First-principles data

r2SCAN+D4 gives hafnium triselenide [P21/m] an E_f of -1.17 eV/atom.
r2SCAN meta-GGA predicts that Rh4SrRbAs4 [Cmmm] has an E_f of -0.77 eV/atom.
DFT (PBE) predicts that Ag5Mg [P-3m1] has an E_f of -0.04 eV/atom.
r2SCAN+rVV10 predicts that Pt2Cs3Ge2Br [Cmcm] has an E_f of -0.80 eV/atom.